Computed values

Task: estimate the HSE result for a neutral Sc vacancy (13-fold site) in Sc3PtC in Imma (30-atom cell, from the pure elements) (remark: doubtful: it includes the strain energy of another functional's geometry).
Answer: energy of formation 3.93 eV

Task: estimate the LDA result for a neutral Pb vacancy defect (site 1 of 3) in Pb3Sn3S4Se2 in P3m1 (relative to the pure elements, supercell of 36 atoms) (remark: doubtful: it includes the strain energy of another functional's geometry).
Answer: energy of formation 1.60 eV

Q: What does HSE give for neutral Nb on the Ta site in TaNbCN in P63mc (relative to the pure elements, supercell of 32 atoms) (remark: doubtful: it includes the strain energy of another functional's geometry)?
A: The energy of formation is 0.00 eV.

Q: What does LDA give for a neutral Al-on-Ag antisite in Mg3Ag2Al7 in R-3m (48-atom cell, from the pure elements) (remark: doubtful: it includes the strain energy of another functional's geometry)?
A: The energy of formation is 0.77 eV.

Q: What does N12 give for neutral Cl on the I site in NaCuClI in P3m1 (relative to the pure elements, supercell of 36 atoms) (remark: doubtful: it includes the strain energy of another functional's geometry)?
A: The energy of formation is -0.50 eV.

Q: What does r2SCAN+rVV10 give for a neutral Cu interstitial in SnGe in P-4m2 (32-atom supercell, Ge-rich conditions) (remark: doubtful: it includes the strain energy of another functional's geometry)?
A: The energy of formation is 1.30 eV.

Task: estimate the GGA-PBEsol result for a neutral Al interstitial in Zn3Al2Sn3N8 in P-4 (relative to the pure elements, supercell of 32 atoms).
Answer: energy of formation 3.03 eV

Q: What does r²SCAN give for a neutral Pt-on-Fe antisite in Fe2Pt3Ni3 in Pmmm (32-atom cell, from the pure elements)?
A: The energy of formation is 0.85 eV.

Q: What does r²SCAN give for a neutral In interstitial in La3RhPt2In3 in P31m (27-atom cell, from the pure elements) (remark: doubtful: a label or description may not fit the structure that was computed)?
A: The energy of formation is 2.25 eV.

Q: What does GGA-PBEsol give for a neutral Zn vacancy (site 1 of 5) in HgZn5Se6 in P1 (24-atom cell, from the pure elements)?
A: The energy of formation is 3.01 eV.

Q: What does HSE give for a neutral K vacancy defect in K3WS4 in I-43m (relative to the pure elements, supercell of 32 atoms) (remark: doubtful: it includes the strain energy of another functional's geometry)?
A: The energy of formation is 0.73 eV.

Q: What does TM give for a neutral Cr vacancy defect (site 2 of 2) in CaCr2HfO6 in R3 (relative to the pure elements, supercell of 40 atoms) (remark: doubtful: it includes the strain energy of another functional's geometry)?
A: The energy of formation is 4.57 eV.